Calculated properties

| crystal | symmetry | theory | plasma frequency [eV] | rms Fermi velocity [×10⁵ m/s] | resistivity times mean free path [×10⁻¹⁶ Ω m²] | lowest plasma frequency [eV] | highest plasma frequency [eV] | resistivity times mean free path along best axis [×10⁻¹⁶ Ω m²] |
|---|---|---|---|---|---|---|---|---|
| Ba2Sr3Mg3 | Immm | r²SCAN | 2.48 | 3.76 | 33.8 | 1.67 | 3.41 | 20.2 |